Calculated properties

When a Ga atom (neighbours O at 1.84, 1.88, 1.89 and 1.98 Å; nearest metal Ga at 2.89 Å; 1.8 Å from the defect) at an O vacancy (charge +1; the missing O was bonded to 3 Ga; nearest metals Ga at 1.8 Å, Ga at 1.9 Å, Ga at 2.5 Å, Zn at 3.1 Å and Ga at 3.4 Å) in gallium zinc oxide (amorphous, 5 Ga per 1 Zn) is calculated with r2SCAN meta-GGA (remark: not checked against measurements; a learned potential made the glass; this method's Ga and In couplings were 30 to 70% too small in two measured radicals; the isotropic part lacks core polarization; this form is never the stable one in HSE06), the A_iso(⁶⁹Ga) is 533 MHz, the principal ⁶⁹Ga hyperfine coupling constant of smallest magnitude is 509 MHz, the principal ⁶⁹Ga hyperfine coupling constant of intermediate magnitude is 513 MHz and the ⁶⁹Ga HFC tensor principal value of greatest magnitude is 579 MHz.
We ran r2SCAN meta-GGA on the metal with the most spin at an O vacancy holding one H (charge 0; with one electron trapped on metals) in amorphous-phase Ga₂O₃ (remark: not checked against measurements; a learned potential made the glass; this method's Ga and In couplings were 30 to 70% too small in two measured radicals; the isotropic part lacks core polarization; such forms are almost never the stable ones; some sites may ionize in a larger cell) and found that its isotropic ⁶⁹Ga hyperfine coupling (mean over the 6 sites where it's bonded to 4 O) is 2666 MHz.
When a Ga atom (neighbours O at 1.83, 1.86 and 1.86 Å; nearest metal Ga at 3.11 Å; 1.57 Å from the defect) with the most spin in its sphere at an O vacancy (charge +1; the missing O was bonded to 2 Ga and 1 Zn; nearest metals Ga at 1.6 Å, Zn at 1.9 Å, Ga at 2.5 Å, Ga at 3.0 Å and In at 3.5 Å) in amorphous 1:3:2 indium-gallium-zinc oxide is calculated with r2SCAN meta-GGA (remark: not checked against measurements; a learned potential made the glass; it may ionize in a larger cell; this method's Ga and In couplings were 30 to 70% too small in two measured radicals; the isotropic part lacks core polarization; this form is never the stable one in HSE06), the A_iso(⁶⁹Ga) is 2600 MHz, the principal ⁶⁹Ga hyperfine coupling constant of smallest magnitude is 2532 MHz, the principal ⁶⁹Ga hyperfine coupling constant of intermediate magnitude is 2533 MHz and the ⁶⁹Ga HFC tensor principal value of greatest magnitude is 2734 MHz.
When a Ga atom (neighbours O at 1.84, 1.90 and 1.94 Å; nearest metal Zn at 2.76 Å; 1.66 Å from the defect) with the most spin in its sphere at an O vacancy (charge +1; the missing O was bonded to 1 Ga and 3 Zn; nearest metals Ga at 1.7 Å, Zn at 1.7 Å, Zn at 2.2 Å, Zn at 2.6 Å and Zn at 2.9 Å) in amorphous 1:1:4 indium-gallium-zinc oxide is calculated with HSE06 on r2SCAN geometries (remark: not checked against measurements; a learned potential made the glass; this method's Ga and In couplings were 30 to 70% too small in two measured radicals; the isotropic part lacks core polarization; this form is never the stable one in HSE06), the A_iso(⁶⁹Ga) is 2468 MHz, the principal ⁶⁹Ga hyperfine coupling constant of smallest magnitude is 2385 MHz, the principal ⁶⁹Ga hyperfine coupling constant of intermediate magnitude is 2387 MHz and the ⁶⁹Ga HFC tensor principal value of greatest magnitude is 2631 MHz.
We ran HSE06 on r2SCAN geometries on a Ga atom (neighbours O at 1.80, 1.82, 1.86 and 1.88 Å; nearest metal Ga at 2.75 Å; 4.09 Å from the defect) at interstitial H (charge 0; as H on metal; nearest metals Zn at 1.6 Å, Ga at 3.5 Å, Ga at 4.1 Å, Ga at 4.2 Å and In at 4.4 Å) in amorphous InGaZnO4 of low density (4.75 g/cm³) (remark: a learned potential made the glass; this method's Ga and In couplings were 30 to 70% too small in two measured radicals; the isotropic part lacks core polarization; this form is never the stable one in HSE06) and found that its A_iso(⁶⁹Ga) is -10.0 MHz, its principal ⁶⁹Ga hyperfine coupling constant of smallest magnitude is -2.9 MHz, its principal ⁶⁹Ga hyperfine coupling constant of intermediate magnitude is -13.1 MHz and its ⁶⁹Ga HFC tensor principal value of greatest magnitude is -14.0 MHz.
When a Ga atom (neighbours O at 1.87, 1.88, 1.89, 1.99 and 2.12 Å; nearest metal Zn at 2.88 Å; 2.62 Å from the defect) at interstitial H (charge 0; as H on metal; nearest metals Zn at 2.0 Å, Ga at 2.1 Å, Ga at 2.6 Å, Ga at 2.9 Å and Ga at 3.2 Å) in amorphous In-Ga-Zn oxide (In:Ga:Zn = 1:4:1) is calculated with HSE06 on r2SCAN geometries (remark: a learned potential made the glass; this method's Ga and In couplings were 30 to 70% too small in two measured radicals; the isotropic part lacks core polarization; this form is never the stable one in HSE06), the A_iso(⁶⁹Ga) is -29.6 MHz, the principal ⁶⁹Ga hyperfine coupling constant of smallest magnitude is -29.0 MHz, the principal ⁶⁹Ga hyperfine coupling constant of intermediate magnitude is -29.2 MHz and the ⁶⁹Ga HFC tensor principal value of greatest magnitude is -30.5 MHz.
We ran LAK on r2SCAN geometries on a Ga atom (neighbours O at 1.84, 1.84, 1.85 and 1.87 Å; nearest metal Ga at 3.18 Å; 3.1 Å from the defect) at interstitial H (charge 0; as H on metal; nearest metals Zn at 1.7 Å, Zn at 2.0 Å, Ga at 3.0 Å, Ga at 3.1 Å and Ga at 3.1 Å) in gallium zinc oxide (amorphous, 1 Ga per 1 Zn) (remark: a learned potential made the glass; the isotropic part lacks core polarization; this form is never the stable one in HSE06) and found that its A_iso(⁶⁹Ga) is -15.5 MHz, its principal ⁶⁹Ga hyperfine coupling constant of smallest magnitude is -14.1 MHz, its principal ⁶⁹Ga hyperfine coupling constant of intermediate magnitude is -15.8 MHz and its ⁶⁹Ga HFC tensor principal value of greatest magnitude is -16.7 MHz.
We ran LAK on r2SCAN geometries on a Ga atom (neighbours O at 1.88, 1.89, 1.91 and 2.00 Å; nearest metal Zn at 2.77 Å; 1.77 Å from the defect) with the most spin in its sphere at an O vacancy (charge +1; the missing O was bonded to 2 In and 1 Ga; nearest metals Ga at 1.8 Å, In at 2.2 Å, In at 2.2 Å, Ga at 3.3 Å and Ga at 3.5 Å) in amorphous 1:1:2 indium-gallium-zinc oxide (remark: not checked against measurements; a learned potential made the glass; it may ionize in a larger cell; the isotropic part lacks core polarization; this form is never the stable one in HSE06) and found that its A_iso(⁶⁹Ga) is 760 MHz, its principal ⁶⁹Ga hyperfine coupling constant of smallest magnitude is 721 MHz, its principal ⁶⁹Ga hyperfine coupling constant of intermediate magnitude is 723 MHz and its ⁶⁹Ga HFC tensor principal value of greatest magnitude is 837 MHz.
We ran LAK on r2SCAN geometries on a Ga atom (neighbours O at 1.79, 1.80 and 1.82 Å; nearest metal In at 2.96 Å; 1.85 Å from the defect) at an O vacancy (charge +1; the missing O was bonded to 2 In and 1 Ga; nearest metals Ga at 1.8 Å, In at 2.1 Å, In at 2.4 Å, In at 2.8 Å and Ga at 3.4 Å) in amorphous 2:1:1 indium-gallium-zinc oxide (remark: not checked against measurements; a learned potential made the glass; the isotropic part lacks core polarization; this form is never the stable one in HSE06) and found that its A_iso(⁶⁹Ga) is 257 MHz, its principal ⁶⁹Ga hyperfine coupling constant of smallest magnitude is 214 MHz, its principal ⁶⁹Ga hyperfine coupling constant of intermediate magnitude is 217 MHz and its ⁶⁹Ga HFC tensor principal value of greatest magnitude is 340 MHz.
We ran r2SCAN meta-GGA on a Ga atom (neighbours O at 1.81, 1.84 and 1.86 Å; nearest metal Zn at 2.86 Å; 3.18 Å from the defect) with the most spin in its sphere at an O vacancy holding one H (charge 0; as H on metal; the missing O was bonded to 1 In, 1 Ga and 1 Zn; nearest metals Ga at 1.8 Å, In at 2.1 Å, Zn at 2.5 Å, Ga at 2.9 Å and Zn at 3.1 Å) in amorphous In-Ga-Zn oxide (In:Ga:Zn = 1:2:1) (remark: not checked against measurements; a learned potential made the glass; it may ionize in a larger cell; this method's Ga and In couplings were 30 to 70% too small in two measured radicals; the isotropic part lacks core polarization; this form is never the stable one in HSE06) and found that its A_iso(⁶⁹Ga) is 1057 MHz, its principal ⁶⁹Ga hyperfine coupling constant of smallest magnitude is 1002 MHz, its principal ⁶⁹Ga hyperfine coupling constant of intermediate magnitude is 1006 MHz and its ⁶⁹Ga HFC tensor principal value of greatest magnitude is 1165 MHz.
We ran r2SCAN meta-GGA on the metal with the most spin at an O vacancy (charge +1) in amorphous 2:3:1 indium-gallium-zinc oxide (remark: not checked against measurements; a learned potential made the glass; this method's Ga and In couplings were 30 to 70% too small in two measured radicals; the isotropic part lacks core polarization; such forms are almost never the stable ones; some sites may ionize in a larger cell) and found that its isotropic ⁶⁹Ga hyperfine coupling (highest of 16 sites where that is Ga) is 2655 MHz and its scatter (1σ) of the isotropic ⁶⁹Ga hyperfine coupling (over 16 sites where that is Ga) is 624 MHz.
We ran LAK on r2SCAN geometries on a Ga atom (neighbours O at 1.82, 1.82 and 1.83 Å; nearest metal Ga at 2.90 Å; 1.79 Å from the defect) at an O vacancy (charge +1; the missing O was bonded to 2 Ga and 1 Zn; nearest metals Ga at 1.8 Å, Ga at 2.0 Å, Zn at 2.6 Å, Zn at 3.0 Å and Zn at 3.4 Å) in gallium zinc oxide (amorphous, 1 Ga per 5 Zn) (remark: not checked against measurements; a learned potential made the glass; the isotropic part lacks core polarization; this form is never the stable one in HSE06) and found that its A_iso(⁶⁹Ga) is 534 MHz, its principal ⁶⁹Ga hyperfine coupling constant of smallest magnitude is 483 MHz, its principal ⁶⁹Ga hyperfine coupling constant of intermediate magnitude is 486 MHz and its ⁶⁹Ga HFC tensor principal value of greatest magnitude is 631 MHz.